{"formula": "B₄HoV", "sg": "Cmmm, #65", "xc": "r2SCAN", "remark": "4f moments left out", "net magnetization [μB per atom]": 0.0}
{"formula": "In4GaPb5", "sg": "P4/m", "xc": "r2SCAN", "shear modulus [GPa]": 5, "Young modulus [GPa]": 16}
{"formula": "Mg₆Pd₃Sn", "sg": "C2/c, #15", "xc": "r2SCAN", "average volume per atom [Å3/atom]": 19}
{"formula": "Cu₁₄Si₃Zn₉", "sg": "R3m, #160", "xc": "r2SCAN, for the best-conducting or the mean polarisation", "lowest plasmon energy ħω_p (highest-conductivity or averaged polarization) [eV]": 14.59}